r²SCAN run on CdZn3Se4 (space group #215) finished: αV/3 at 1000 K = 8.1 ppm/K, αV/3 at 1300 K = 8.2 ppm/K